crystal & symmetry & system & theory & remark & computed band gap energy E$_{g}$ of the photodiode material [eV] \\
\hline
Ga$_{2}$Ca$_{2}$O$_{5}$ & Ima2 & wavelength: 248, thickness: 2000, diameter: 80, bias: 5, gap: HSE06, bands: semilocal & HSE06, with r2SCAN's spin-orbit correction & - & 4.03 \\
Ge3Si & P3m1 & wavelength: 940, thickness: 600, diameter: 5, bias: 1.2, gap: HSE06, bands: hse06 & HSE06, with r2SCAN's spin-orbit correction & - & 0.57 \\
AlGaHgGeAs$_{4}$ & I$\bar{4}$ & wavelength: 940, thickness: 600, diameter: 5, bias: 1.2, gap: G0W0, bands: hse06 & G₀W₀@r2SCAN, with r2SCAN's spin-orbit correction & - & 0.79 \\
Pd$_{5}$P$_{8}$S$_{2}$ & P2$_{1}$/c & wavelength: 630, thickness: 500, diameter: 5, bias: 0, gap: HSE06, bands: semilocal & HSE06, with r2SCAN's spin-orbit correction & - & 1.32 \\
TiNF & P4/nmm & wavelength: 850, thickness: 1500, diameter: 30, bias: 3, gap: HSE06, bands: hse06 & HSE06, without spin-orbit coupling & - & 1.51 \\
InZnKAs$_{2}$ & Pnma & wavelength: 850, thickness: 1500, diameter: 30, bias: 3, gap: HSE06, bands: hse06 & HSE06, with r2SCAN's spin-orbit correction & - & 0.85 \\
ZnGeSe3 & C222 & wavelength: 470, thickness: 500, diameter: 20, bias: 1.2, gap: HSE06, bands: semilocal & HSE06, with r2SCAN's spin-orbit correction & - & 1.59 \\
BaO & P6$_{3}$/mmc & wavelength: 248, thickness: 2000, diameter: 80, bias: 5, gap: HSE06, bands: semilocal & HSE06, with r2SCAN's spin-orbit correction & - & 3.46 \\
In$_3$Al$_2$BiSb$_4$ & R3m & wavelength: 980, thickness: 1000, diameter: 20, bias: 1, gap: HSE06, bands: hse06 & HSE06, with r2SCAN's spin-orbit correction & - & 0.49 \\
HgGeSe3 & C2221 & wavelength: 470, thickness: 400, diameter: 20, bias: 0.8, gap: HSE06, bands: semilocal & HSE06, with r2SCAN's spin-orbit correction & - & 1.61 \\
α-GeSe & Pnma & wavelength: 670, thickness: 2500, diameter: 30, bias: 5, gap: HSE06, bands: semilocal & HSE06, with r2SCAN's spin-orbit correction & - & 1.33 \\
SrLaGaSnO6 & P21 & wavelength: 248, thickness: 2000, diameter: 50, bias: 3, gap: HSE06, bands: semilocal, hole mobility: 10.6, shift: 0.28 & HSE06, with r2SCAN's spin-orbit correction and a shift set by hand & with an input set by hand & 4.67 \\
Al$_{32}$O$_{47}$ & C2 & wavelength: 193, thickness: 2000, diameter: 50, bias: 3, gap: HSE06, bands: semilocal, electron mobility: 219, hole mobility: 1.7 & HSE06, without spin-orbit coupling & with an input set by hand & 4.84 \\
In$_{2}$MgS$_{4}$ & Fd$\bar{3}$m & wavelength: 355, thickness: 2000, diameter: 50, bias: 3, gap: HSE06, bands: semilocal & HSE06, with r2SCAN's spin-orbit correction & - & 2.76 \\
InZnCsAs$_{2}$ & P2$_{1}$/c & - & HSE06, with r2SCAN's spin-orbit correction & - & 0.63 \\
K3Na3Sc2In4O12 & P-3m1 & - & HSE06, with r2SCAN's spin-orbit correction & - & 3.83 \\